Simulation summary

According to DFT-HSE06, Al on Ge's site next to P on Ge's site in diamond-cubic Ge (space group Fd-3m) (at the measured lattice, charge 0, C3v symmetry, local vibrational mode: the highest of 3, shared by the defect's Al and P) has a harmonic frequency calculated in the 64-atom host supercell with one k-point of 406 cm⁻¹. According to RPBE//rev-vdW-DF2, SiH3Cl adsorbed on Cl-precovered (9.9 nm⁻²) Si-terminated CoSi2(111) (supercell area of 1.12 nm²) (remark: the same calculation in rev-vdW-DF2 missed its lab check on clean surfaces; the surface itself rearranges; the layer has a lower arrangement that the search missed; may include a further rebuilding of the surface) has a chemisorption or physisorption energy (negative if bound) of 0.13 eV and a change in adsorption energy relative to the clean surface (positive = weaker binding) of -0.01 eV. According to optB88-vdW//rev-vdW-DF2, the reaction cyclo[C(CH3)(SiI)CHCHCHCH]* → cyclo[C(CH3)(Si)CHCHCHCH]* + I* on Si-terminated ZrSi2(021) (axes c < a < b) (remark: not checked against measurements) has a surface reaction energy ΔE, each adsorbate in its own cell of -0.99 eV. According to optB88-vdW//rev-vdW-DF2, the reaction Rh(CH2CHCHCH2)(Cp)* → Rh(cyclo[CCHCHCHCH])(CH2CHCHCH2)* + H* on Rh(211) precovered with 7.3 CO per nm² (supercell area of 1.78 nm²) (remark: the same calculation in rev-vdW-DF2 missed its lab check on clean surfaces' barriers) has a reaction barrier measured from the adsorbed reactant of 1.41 eV and a transition-state energy relative to the gas-phase reactant of -1.78 eV. According to PBEsol on HSE06 geometries, Ti on the Hf site next to Al on the Hf site in monoclinic hafnium oxide (charge 0, spin 1/2, about C1 symmetry, nucleus: Al with 6 O at 1.85 to 2.10 Å, part of the defect, 2.1 Å from the atom with the most spin) (remark: a lower, rearranged state exists) has a ²⁷Al quadrupolar coupling constant of 5.56 MHz and a net unpaired spin inside the atomic Voronoi polyhedron of -0.006 electrons. At the DD-RSH-CAM level, As on Se's site in MgZnSe2 (space group P-4m2) (an ordered alloy) shows a nearest-neighbour distance d_NN of As (neighbour: Se), charge +4 of 2.37 angstrom, an arsenic displacement from the lattice site in the +4 charge state of 1.86 angstrom, a nearest-neighbour distance d_NN of As (neighbour: Se), charge +3 of 2.43 angstrom, an arsenic displacement from the lattice site in the +3 charge state of 1.59 angstrom, a nearest-neighbour distance d_NN of As (neighbour: Zn), charge +1 of 2.48 angstrom and an arsenic displacement from the lattice site in the +1 charge state of 0.64 angstrom. According to HSE06 on r²SCAN geometries, an H atom (of a hydroxyl; nearest O at 0.991 and 1.76 Å; its O has Ga at 1.90 Å (which has 4 O), Zn at 2.19 Å (4 O), Zn at 2.41 Å (4 O)) at interstitial H (charge +1; as a hydroxyl; nearest metals Zn at 2.4 Å, Ga at 2.5 Å, Zn at 2.6 Å, Zn at 2.6 Å and Zn at 2.8 Å) in amorphous gallium zinc oxide with an atomic Ga:Zn ratio of 1:5 (remark: such values missed their lab check, which had only other elements; a learned potential made the glass; includes a lasting rearrangement of the glass) has a ²H quadrupole coupling constant C_Q of 0.220 MHz and an asymmetry η_Q of the quadrupole coupling tensor of 0.00. At the LC-ωPBE-D3(BJ)/SMD//B3LYP-D4 level, acetic acid-induced W–O scission in WO2(OH)-OWO2OH (a cluster mimicking WO3) in aqueous medium (3 additional explicit water molecules, 1 M etchant, pathway in which the metal first binds the incoming group) (remark: this method missed its lab check; the change with temperature is unreliable; the metal has fewer neighbors than in many solids, so may react far more easily than its film; the metal may hold too few waters; ωB97M-V's barriers on metals are below measured ones; forms with a further bridge, which can be much lower, were left out) shows a log10 of the Eyring rate constant per bond (s⁻¹) at 80 °C and 1 M etchant of 6.2.